First-principles data

Calculations on AmCs₈O₆ in R3̄, No. 148 with r²SCAN+rVV10 yield a density-of-states mass of conduction electrons of 0.62 m_0, an effective density of states in the conduction band at room temperature of 1.2e+19 per cm³, a splitting between the lowest CB and the next like-spin CB of 0.32 eV, an effective hole mass of 11 m_0, a m*_DOS,h of 7.1 m_0 and an effective DOS Nv (T = 300 K) of 4.7e+20 per cm³.